DFT results

Formula  Symmetry  System  Method  Result
hexagonal ScAl3B8  P6/mmm, No. 191  -  PET-OMAD-S (machine-learned potential)  Voigt–Reuss–Hill shear modulus 120.8 GPa; VRH-averaged elastic modulus E 296.3 GPa; C11 517.4 GPa; C12 95.41 GPa; C13 10.85 GPa; C33 391.0 GPa
HgCd3S3Se  R3m  -  GGA-PBEsol  Voigt–Reuss–Hill shear modulus 16.61 GPa; VRH-averaged elastic modulus E 45.51 GPa; C11 86.51 GPa; C12 47.28 GPa; C13 41.58 GPa
tetragonal YCu4Al2  I4/mmm, No. 139  -  PET-OMat-S (machine-learned potential)  Voigt–Reuss–Hill shear modulus 55.27 GPa; VRH-averaged elastic modulus E 141.2 GPa; C11 193.5 GPa; C12 75.85 GPa; C13 48.13 GPa; C33 222.1 GPa
Ag2ScSn  P4/mmm  -  PET-OMat-S (machine-learned potential)  Voigt–Reuss–Hill shear modulus 25.94 GPa; VRH-averaged elastic modulus E 69.70 GPa; C11 99.88 GPa; C12 74.49 GPa; C13 61.55 GPa; C33 82.33 GPa
rhombohedral InAl3Sb2As2  R3m, No. 160  -  PET-OMAD-S (machine-learned potential)  Voigt–Reuss–Hill shear modulus 27.78 GPa; VRH-averaged elastic modulus E 71.33 GPa; C11 98.45 GPa; C12 35.97 GPa; C13 30.10 GPa; C33 105.7 GPa
cubic NiAgAl2  Fm-3m, No. 225  -  PET-OMat-S (machine-learned potential)  Voigt–Reuss–Hill shear modulus 35.19 GPa; VRH-averaged elastic modulus E 96.68 GPa; C11 148.0 GPa; C12 117.5 GPa; C44 60.95 GPa; polycrystalline Poisson's ratio ν (Hill average) 0.374
tetragonal Hg2SSe  I-42d, No. 122  -  PET-OMat-S (machine-learned potential)  Voigt–Reuss–Hill shear modulus 15.57 GPa; VRH-averaged elastic modulus E 41.82 GPa; C11 55.35 GPa; C12 38.73 GPa; C13 38.74 GPa; C33 55.74 GPa
tetragonal Na2Mg2SbAs  P4/nmm, No. 129  2 + 2 superlattice  PET-OMat-S (machine-learned potential)  Voigt–Reuss–Hill shear modulus 17.12 GPa; VRH-averaged elastic modulus E 42.85 GPa; C11 63.66 GPa; C12 7.52 GPa; C13 14.85 GPa; C33 56.79 GPa
rhombohedral LuAgSeTe  R-3m, No. 166  -  PET-OMat-S (machine-learned potential)  Voigt–Reuss–Hill shear modulus 15.88 GPa; VRH-averaged elastic modulus E 43.46 GPa; C11 72.41 GPa; C12 52.41 GPa; C13 42.50 GPa; C33 76.80 GPa
tetragonal Co4Al4SiGe3  I4mm, No. 107  -  SevenNet-l3i5 (machine-learned potential)  Voigt–Reuss–Hill shear modulus 32.11 GPa; VRH-averaged elastic modulus E 88.92 GPa; maximum zone-centre vibrational frequency of the computational cell 340.6 cm⁻¹; formation energy referenced to the P4/nmm phases of CoAlGe and CoAlSi -1.495 meV/atom; polycrystalline Poisson's ratio ν (Hill average) 0.385; longitudinal wave velocity of the polycrystalline aggregate 5.448 km s⁻¹
CrWPt8Pd2  Fmmm  -  MACE-MPA-0 (machine-learned potential)  Voigt–Reuss–Hill shear modulus 87.89 GPa; VRH-averaged elastic modulus E 234.9 GPa; maximum zone-centre vibrational frequency of the computational cell 206.6 cm⁻¹; formation energy referenced to the Pmmm phases of WPt4Pd and CrPt4Pd -4.623 meV/atom; polycrystalline Poisson's ratio ν (Hill average) 0.336; longitudinal wave velocity of the polycrystalline aggregate 4.428 km s⁻¹
TiNbMoRu  F-43m  -  SevenNet-l3i5 (machine-learned potential)  Voigt–Reuss–Hill shear modulus 34.54 GPa; VRH-averaged elastic modulus E 98.18 GPa; C11 260.6 GPa; C12 181.8 GPa; C44 31.61 GPa; polycrystalline Poisson's ratio ν (Hill average) 0.421
tetragonal Ag2HgZrTe4  I-42m, No. 121  -  PET-OMat-S (machine-learned potential)  Voigt–Reuss–Hill shear modulus 6.50 GPa; VRH-averaged elastic modulus E 18.41 GPa; C11 40.76 GPa; C12 35.89 GPa; C13 33.92 GPa; C33 45.76 GPa
tetragonal Rb2Ca2H4ClF  I4/mmm, No. 139  -  PET-MAD-S 1.6 (machine-learned potential)  Voigt–Reuss–Hill shear modulus 21.85 GPa; VRH-averaged elastic modulus E 52.19 GPa; C11 59.94 GPa; C12 6.39 GPa; C13 10.10 GPa; C33 87.71 GPa
rhombohedral CdGeIn4O8  R3m, No. 160  -  SevenNet-l3i5 (machine-learned potential)  Voigt–Reuss–Hill shear modulus 34.27 GPa; VRH-averaged elastic modulus E 93.10 GPa; C11 172.8 GPa; C12 88.63 GPa; C13 81.82 GPa; C33 142.8 GPa
hexagonal BaRh3Ga2  P6/mmm, No. 191  -  SevenNet-0 (machine-learned potential)  Voigt–Reuss–Hill shear modulus 39.06 GPa; VRH-averaged elastic modulus E 104.1 GPa; C11 138.6 GPa; C12 65.61 GPa; C13 95.43 GPa; C33 166.6 GPa